Calculated properties

| Compound | Method | r(C–O) within the adsorbate [Å] |
|---|---|---|
| CH2CCHCO on Al/Ru-terminated RuAl(110) | rev-vdW-DF2 | 1.34 |
| Hf(CH3O)(CH3)* on Si-terminated HfSi(210) (cell axes b < c < a) | rev-vdW-DF2 | 1.43 |